Calculated properties

Calculations on Tl2Cu2Cl3Br3 (space group Cm, monoclinic) with PBEsol yield an electronic DOS in a window of about ±0.2 eV centered on the Fermi energy of 0.637 states/eV per atom.
Calculations on CuGaS2 (space group P3m1) (+2% biaxial strain in the (0001) plane) with r2SCAN yield an electronic DOS in a window of about ±0.2 eV centered on the Fermi energy of 0.106 states/eV per atom.